First-principles data

With DFT-r2SCAN, we obtain for Y2(CN2)3 (space group C2/m) a magnetic moment of 0.00 μB per atom.

Calculations on Mn3Cu2 (space group I4/mmm) with DFT-r2SCAN yield a magnetic moment of 0.00 μB per atom.

Calculations on ordered BeTe0.5Se0.5 (space group Pmn21) with r2SCAN+rVV10 yield a magnetic moment of 0.00 μB per atom.

With DFT-PBEsol, we obtain for YCr2Si2C (space group P4/mmm) (remark: the magnetic order is undecided) a magnetic moment of 0.17 μB per atom.

Calculations on MnCo2Ru2B (space group P63/mmc) with DFT-r2SCAN yield a magnetic moment of 0.00 μB per atom.

With DFT-r2SCAN, we obtain for Co8Pd (space group I4/mmm) a magnetic moment of 1.70 μB per atom.

With DFT-r2SCAN, we obtain for TiO(SO3) (space group P21/c) a magnetic moment of 0.00 μB per atom.

Calculations on EuYBiAuO6 (space group P1) with DFT-r2SCAN (remark: the magnetic order is undecided) yield a magnetic moment of 0.00 μB per atom.

Calculations on Ta4Pt5Ge5 (space group P212121) with DFT-r2SCAN yield a magnetic moment of 0.00 μB per atom.

Calculations on Cu2MgO4 (space group Imma) with r2SCAN+U yield a magnetic moment of 0.56 μB per atom.

With r2SCAN+rVV10, we obtain for Cr2Se3 (space group R-3c) a magnetic moment of 1.20 μB per atom.

With DFT-r2SCAN, we obtain for Cu2Al2O5 (space group P-1) a magnetic moment of 0.00 μB per atom.

With r2SCAN+rVV10, we obtain for Hg2OS (space group P-1) a magnetic moment of 0.00 μB per atom.

Calculations on ScIn3O6 (space group P2/c) with DFT-r2SCAN yield a magnetic moment of 0.00 μB per atom.

Calculations on Ba3Zn2O5 (space group P21/m) with r2SCAN+rVV10 yield a magnetic moment of 0.00 μB per atom.

Calculations on InSn2Sb (space group R3m) with r2SCAN+rVV10 yield a magnetic moment of 0.00 μB per atom.

With DFT-r2SCAN, we obtain for Ba2ReO3N (space group Immm) a magnetic moment of 0.00 μB per atom.

With r2SCAN+rVV10, we obtain for Bi2I (space group Cmcm) a magnetic moment of 0.00 μB per atom.

With DFT-r2SCAN, we obtain for Ag3RhHfO5 (space group Cc) a magnetic moment of 0.00 μB per atom.

With r2SCAN+rVV10, we obtain for SnNbSe4 (space group P2/m) a magnetic moment of 0.00 μB per atom.

Calculations on FeNi3Ge4 (space group Pm) with DFT-r2SCAN yield a magnetic moment of 0.00 μB per atom.

Calculations on YZnON (space group P3m1) with DFT-r2SCAN yield a magnetic moment of 0.00 μB per atom.

With DFT-r2SCAN, we obtain for Ni3Ga3Sn4 (space group Im-3m) a magnetic moment of 0.00 μB per atom.

With r2SCAN+rVV10, we obtain for V5As2Se4 (space group Pnnm) a magnetic moment of 0.00 μB per atom.

With DFT-r2SCAN, we obtain for tau-boride Ti3Co20B6 a magnetic moment of 0.81 μB per atom. Experimentally, Ti3Co20B6 (phase not stated) has a saturation moment per atom of 0.469 μB (4.2 K, at 1.8 T).

With DFT-r2SCAN, we obtain for TiWN3 (space group R3m) a magnetic moment of 0.00 μB per atom.

Calculations on Mn2CuBe7Al2 (space group R-3m) with DFT-PBEsol yield a magnetic moment of 0.11 μB per atom.

With DFT-PBEsol, we obtain for NbVCo (space group P4122) a magnetic moment of 0.00 μB per atom.

Calculations on VSb3S6 (space group Pmn21) with r2SCAN+rVV10 yield a magnetic moment of 0.20 μB per atom.

With r2SCAN+U, we obtain for AgNiFeHfO5 (space group Pmn21) a magnetic moment of 0.00 μB per atom.

With DFT-r2SCAN, we obtain for Pd2HfO5 (space group P-1) a magnetic moment of 0.00 μB per atom.

Calculations on CaGePN3 (space group Cmc21) with DFT-r2SCAN yield a magnetic moment of 0.00 μB per atom.